compound & space group & functional & red-green coordinate a* minus yellow-blue coordinate b* \\
\hline
PrNi₁₂B₆ & Cmc2₁ & DFT-r2SCAN & -7.0 \\
SrNi₁₂B₆ & R3̄m & DFT-r2SCAN & -5.0 \\
CaTb₃Sc₄Te₈ & R3̄m & DFT-r2SCAN & 44 \\
Pt₂AuIn₃Sn₃ & P3m1 & r²SCAN+rVV10 & 5.0 \\
YSiS & P4/nmm & DFT-r2SCAN & -30 \\
Li₁₆Cu₅Al₁₁ & F4̄3m & DFT-r2SCAN & 32 \\
CaNb₄O₈ & Cm & DFT-r2SCAN & 0.0 \\
Li₂CaBi₂ & P3̄m1 & DFT-r2SCAN & 14 \\
Cu9Zn7Ga2 & P-31m & DFT-r2SCAN & 5.0 \\
PtCu₃Ga₄Al₄ & P4̄3m & DFT-r2SCAN & 23 \\